Calculated properties

We ran PBE on the (010) facet of In4Sn (C2/m) (d_slab = 3.6 Å) and found that its ⟨dNN⟩ is 3.123 angstrom, its height difference between the highest and lowest nuclei in the film is 1.645 angstrom and its minimum interatomic distance is 3.103 angstrom.
When an ultrathin sheet of Sn2SSe (Pmc21) (number of layers: 2) is calculated with rev-vdW-DF2, the ⟨dNN⟩ is 2.678 angstrom, the vertical distance between the top and bottom atoms is 8.631 angstrom and the mean interlayer distance is 5.720 angstrom.
We ran PBE on the (111) surface of Cu (Fm-3m) (8.4 Å film) and found that its ⟨dNN⟩ is 2.554 angstrom, its height difference between the highest and lowest nuclei in the film is 6.231 angstrom and its minimum interatomic distance is 2.554 angstrom.
We ran PBE on the (110) facet of CsKSnCl6 (F-43m) (d_slab = 3.7 Å) and found that its ⟨dNN⟩ is 2.677 angstrom, its height difference between the highest and lowest nuclei in the film is 3.477 angstrom and its minimum interatomic distance is 2.472 angstrom.
We ran PBEsol on the (110) facet of Ti2NbN3 (I4/mmm) (d_slab = 8.6 Å) and found that its ⟨dNN⟩ is 2.064 angstrom, its height difference between the highest and lowest nuclei in the film is 6.875 angstrom and its minimum interatomic distance is 1.989 angstrom.
When the (110) surface of Pt2Mo-type VNi2 (Immm) (10.2 Å film) is calculated with PBEsol, the ⟨dNN⟩ is 2.429 angstrom, the height difference between the highest and lowest nuclei in the film is 8.078 angstrom and the minimum interatomic distance is 2.411 angstrom.
When the (100) facet of In3GaTe4 (I-42m) (d_slab = 16.4 Å) is calculated with LDA, the ⟨dNN⟩ is 2.832 angstrom, the height difference between the highest and lowest nuclei in the film is 15.13 angstrom and the minimum interatomic distance is 2.605 angstrom.
We ran PBEsol on the (100) surface of TiNiSi2 (Pmn21) (7.6 Å film) and found that its ⟨dNN⟩ is 2.382 angstrom, its height difference between the highest and lowest nuclei in the film is 5.954 angstrom and its minimum interatomic distance is 2.295 angstrom.
When the (001) facet of C54-TiSi2 (d_slab = 8.5 Å) is calculated with PBEsol, the ⟨dNN⟩ is 2.500 angstrom, the height difference between the highest and lowest nuclei in the film is 6.390 angstrom and the minimum interatomic distance is 2.475 angstrom.
We ran PBE on the (001) facet of delta-HfN (d_slab = 6.8 Å) and found that its ⟨dNN⟩ is 2.213 angstrom, its height difference between the highest and lowest nuclei in the film is 4.743 angstrom and its minimum interatomic distance is 2.143 angstrom.
When the (001) facet of PdTe2 (Pa-3) (d_slab = 10.0 Å) is calculated with PBE, the ⟨dNN⟩ is 2.726 angstrom, the height difference between the highest and lowest nuclei in the film is 8.526 angstrom and the minimum interatomic distance is 2.710 angstrom.
When the (11-20) facet of PbCdSSe (R3m) (d_slab = 6.3 Å) is calculated with PBE, the ⟨dNN⟩ is 2.581 angstrom, the height difference between the highest and lowest nuclei in the film is 4.370 angstrom and the minimum interatomic distance is 2.444 angstrom.
When the (010) facet of TiIrO4 (Cmmm) (d_slab = 13.1 Å) is calculated with PBE, the ⟨dNN⟩ is 1.949 angstrom, the height difference between the highest and lowest nuclei in the film is 12.34 angstrom and the minimum interatomic distance is 1.818 angstrom.
When a sheet of HfSSe (Cm) (1 layer) is calculated with r2SCAN+D3(BJ), the ⟨dNN⟩ is 2.574 angstrom, the vertical distance between the top and bottom atoms is 3.291 angstrom, the lattice parameter a is 3.692 angstrom and the b is 12.76 angstrom.
When the (11-20) surface of RuNiGe4 (R-3m) (4.1 Å film) is calculated with PBEsol, the ⟨dNN⟩ is 2.411 angstrom, the height difference between the highest and lowest nuclei in the film is 2.009 angstrom and the minimum interatomic distance is 2.405 angstrom.
We ran PBEsol on the (0001) facet of Ni3Sn-type LaAl3 (P63/mmc) (d_slab = 9.2 Å) and found that its ⟨dNN⟩ is 2.856 angstrom, its height difference between the highest and lowest nuclei in the film is 6.811 angstrom and its minimum interatomic distance is 2.759 angstrom.